First-principles data

When Fe7Ni in Im-3m is calculated with r2SCAN, the imaginary part of the dielectric constant due to interband transitions at 3 eV is 15 and the imaginary part of the dielectric constant due to interband transitions at 5 eV is 6.0.
When In3NpBr7 in Cm is calculated with r²SCAN+rVV10, the magnetic moment per atom is 0.3 μB per atom.
When MgAu5Ga in P4/mmm is calculated with r2SCAN, the imaginary part of the dielectric constant due to interband transitions at 0.5 eV is 53, the imaginary part of the dielectric constant due to interband transitions at 0.75 eV is 33, the imaginary part of the dielectric constant due to interband transitions at 1 eV is 29, the imaginary part of the dielectric constant due to interband transitions at 1.25 eV is 18, the imaginary part of the dielectric constant due to interband transitions at 1.5 eV is 12 and the imaginary part of the dielectric constant due to interband transitions at 2 eV is 7.6.
We ran r2SCAN on BaAg4Ge2 in Cmmm and found that its resistivity–mean free path product along the worst axis is 18.0 ×10⁻¹⁶ Ω m².